BiNbO4 (Pnna), (010) surface, ending in half a plane of Bi over O by r²SCAN => outward relaxation of surface Bi atoms relative to the slab center -0.69 Å
CsCl-type CoSi, (100) surface, top layer a half layer of Si, then Co by r²SCAN => outward relaxation of surface Si atoms relative to the slab center -0.25 Å
ordered Hg0.5Cd0.5Te (No. 115), (100) surface, top layer a half layer of HgTe, then CdTe by r²SCAN+rVV10 => outward relaxation of surface Hg atoms relative to the slab center -0.64 Å, outward relaxation of surface Te atoms relative to the slab center 0.18 Å
Y6Bi5Se (No. 12), (10-1) surface, top layer Y6Bi5Se, then Y6Bi5Se by r²SCAN+rVV10 => outward relaxation of surface Y atoms relative to the slab center -0.18 Å, outward relaxation of surface Bi atoms relative to the slab center 0.22 Å, outward relaxation of surface Se atoms relative to the slab center -0.11 Å
LaPt2B2C (No. 139), (101) surface, top layer a half layer of La, then Pt by r²SCAN => outward relaxation of surface La atoms relative to the slab center -0.18 Å
HfCuSi (No. 62), (001) surface, top layer Cu, then Si by r²SCAN => outward relaxation of surface Cu atoms relative to the slab center -0.08 Å
GdCu2O4 (No. 15), (110) surface, top layer a half layer of Cu, then GdO by r²SCAN => outward relaxation of surface Cu atoms relative to the slab center -0.28 Å
ScTeSe4 (No. 12), (310) surface, top layer a half layer of Te, then Se by r²SCAN+rVV10 => outward relaxation of surface Te atoms relative to the slab center 0.07 Å
SrCu4As2 (No. 166), (0001) surface, top layer Cu, then Cu and As by r²SCAN => outward relaxation of surface Cu atoms relative to the slab center -0.43 Å
VRhAs (No. 62), (100) surface, top layer V, then Rh by r²SCAN => outward relaxation of surface V atoms relative to the slab center -0.44 Å
tialite (Al2TiO5), (100) surface, top layer Al2TiO5, then Al2TiO5 by r²SCAN => outward relaxation of surface Al atoms relative to the slab center -0.10 Å, outward relaxation of surface Ti atoms relative to the slab center -0.03 Å
α-KHF2 (I4/mcm), (101) surface, ending in half a plane of K over F by r²SCAN => outward relaxation of surface K atoms relative to the slab center -0.09 Å
BaSnSiSe4 (P21/m), (100) surface, ending in 2 Se over Si by r²SCAN+rVV10 => outward relaxation of surface Se atoms relative to the slab center -0.02 Å
HgZn3S4 (Pmn21), (110) surface, ending in HgS over ZnS by r²SCAN => outward relaxation of surface S atoms relative to the slab center 0.06 Å, outward relaxation of surface Hg atoms relative to the slab center -0.39 Å
RbAlF4 (No. 127), (101) surface, top layer a half layer of F, then a half layer of F, RbAl, 2 F, 2 F and RbAl by r²SCAN => outward relaxation of surface F atoms relative to the slab center 0.17 Å
KCeSiS4 (No. 11), (011) surface, top layer KS, then S by r²SCAN+rVV10 => outward relaxation of surface S atoms relative to the slab center -0.21 Å, outward relaxation of surface K atoms relative to the slab center -0.06 Å
BaCu2Sb2 (I4/mmm), (101) surface, ending in Sb over Cu, Ba and Sb by r²SCAN => outward relaxation of surface Sb atoms relative to the slab center 0.03 Å
ordered GaSb0.5P0.5 (No. 122), (001) surface, top layer a half layer of Ga, then SbP by r²SCAN => outward relaxation of surface Ga atoms relative to the slab center -1.15 Å
MgWO4 (No. 13), (22-1) surface, top layer 0.5 O (out of MgWO4), then MgWO3.5 (out of MgWO4) and MgWO4 by r²SCAN => outward relaxation of surface O atoms relative to the slab center 0.34 Å
η-Nb3Fe3N (Fd-3m), (100) surface, ending in half a plane of Nb over Nb by r²SCAN => outward relaxation of surface Nb atoms relative to the slab center -0.32 Å
LiAlSi (No. 216), (100) surface, top layer a half layer of Si, then LiAl by r²SCAN => outward relaxation of surface Si atoms relative to the slab center 0.14 Å
SrNiRuO6 (C2), (001) surface, ending in half a plane of Sr over 3 O by r²SCAN+U => outward relaxation of surface Sr atoms relative to the slab center -0.49 Å
YNiP (P63/mmc), (0001) surface, ending in half a plane of Y over NiP by r²SCAN => outward relaxation of surface Y atoms relative to the slab center -0.34 Å
wurtzite AlSb (No. 186), (11-20) surface, top layer AlSb, then AlSb by r²SCAN+rVV10 => outward relaxation of surface Al atoms relative to the slab center -0.55 Å, outward relaxation of surface Sb atoms relative to the slab center 0.23 Å
RbGdS2 (R-3m), (0001) surface, ending in half a plane of Rb over S by r²SCAN+rVV10 => outward relaxation of surface Rb atoms relative to the slab center -0.31 Å
Sc4IrCu2Al (No. 166), (01-12) surface, top layer Cu, then Sc by r²SCAN => outward relaxation of surface Cu atoms relative to the slab center -0.38 Å
PbGaO(BO3) (No. 62), (001) surface, top layer O, then Pb, B, 2 O, O and 2 Ga by r²SCAN => outward relaxation of surface O atoms relative to the slab center 0.07 Å
SrPtIn4 (No. 63), (100) surface, top layer SrPtIn4, then SrPtIn4 by r²SCAN => outward relaxation of surface Pt atoms relative to the slab center -0.18 Å, outward relaxation of surface Sr atoms relative to the slab center 0.06 Å
YbPo (No. 225), (110) surface, top layer a half layer of YbPo, then YbPo by r²SCAN+rVV10 => outward relaxation of surface Yb atoms relative to the slab center -0.31 Å, outward relaxation of surface Po atoms relative to the slab center 0.12 Å
In4GeSb2Te (No. 121), (101) surface, top layer a half layer of Te, then In by r²SCAN+rVV10 => outward relaxation of surface Te atoms relative to the slab center -0.08 Å
Ca2SiO4 (P21/c), (010) surface, ending in Ca over O, O, Ca and O by r²SCAN => outward relaxation of surface Ca atoms relative to the slab center -0.30 Å
CoAuF6 (No. 2), (010) surface, top layer F, then F and F by r²SCAN+U+rVV10 => outward relaxation of surface F atoms relative to the slab center -0.01 Å